First-principles data

Calculations on amorphous HfO2 with 0.8 F per nm² put in place of OH, relative to a starting surface with 6.7 OH per nm² (1.20 nm² cell) with r2SCAN+rVV10 (remark: from a provisional projection; one patch of a glass that a learned potential made) yield a mean F-Hf ICOHP (added F bonded to 1 Hf) of -6.21 eV and a mean F-Hf bond order ICOBI (added F bonded to 1 Hf) of 0.69.